DFT results

* GaInS3 (11-20) [R3c, rhombohedral], thickness t = 12.9 Å: PW91 EA 4.87 eV
* wurtzite BeO (10-10), thickness t = 4.7 Å: GGA-PBEsol EA 1.47 eV; vs experiment: BeO (P63mc): electron affinity = 1.5 eV
* Cu4SrAs2 [R-3m, rhombohedral]: r²SCAN D(E) averaged from about 0.4 eV below to about 0.4 eV above E_F 0.207 states/eV per atom
* NiPtCo (11-20) [P3m1, trigonal], thickness t = 5.2 Å: GGA-PBEsol total magnetic moment per atom 1.00 Bohr magnetons per atom
* Zn2Ca3BaN4 [Amm2, orthorhombic]: GGA-PBE mean Ba–neighbor distance (5 nearest neighbors) 2.668 Å
* CoFe3B2 (110) [Fmm2, orthorhombic], thickness t = 8.8 Å: DFT-LDA near-E_F spin polarization -20.02 %, max. atomic spin moment m_s 2.302 Bohr magnetons
* 4H-SnS2 [P63mc, hexagonal], 2D sheet, 2 layers thick: r2SCAN+D3(BJ) EA 5.28 eV; vs experiment: SnS2 (P-3m1): electron affinity = 4.16 eV (single crystal, 300 K, slight surface contamination, possible band bending, XPS and IPES)
* CdSiAs2 [R3m, rhombohedral]: PBE+D3(BJ) D(E) averaged from about 0.2 eV below to about 0.2 eV above E_F 0.301 states/eV per atom
* zincblende ZnS [F-43m, cubic]: GGA-PBE computed energy band gap 2.01 eV; vs experiment: band gap = 3.7 eV (zinc blende)
* W3Ge2Si4 [Fmm2, orthorhombic], neutral Ge-site vacancy (VGe), calculated in a cell of 27 atoms: GGA-PBEsol D(E) averaged from about 0.4 eV below to about 0.4 eV above E_F 0.346 states/eV per atom
* WC-type NbN (11-20), thickness t = 7.4 Å: GGA-PBE work function φ 4.07 eV; vs experiment: NbN (phase not stated): work function = 3.92 eV
* ReMoS4 [Pmmn, orthorhombic], 2D sheet, 1-layer-thick film: rev-vdW-DF2 work function φ 4.50 eV
* SnHf2SiO8 [Pmm2, orthorhombic]: vdW-DF-cx computed energy band gap 3.36 eV
* fcc Ag (001), thickness t = 8.1 Å: PET-MAD-S 1.6 (machine-learned potential) surface formation energy 1.04 J/m2; vs experiment: Ag (Fm-3m): mean surface energy = 1.14 J/m²
* hexagonal close-packed Zr, neutral C interstitial (C_{i}), 36-atom simulation cell, with respect to the elemental phases: PET-OMAD-S (machine-learned potential) E_f -1.62 eV
* AlCo [P213, cubic], neutral Al antisite on the Co site (AlCo), calculated in a cell of 32 atoms: GGA-PBE average outward relaxation of the first-neighbor shell around the defect 0.038 Å, greatest distance moved by any host atom 0.148 Å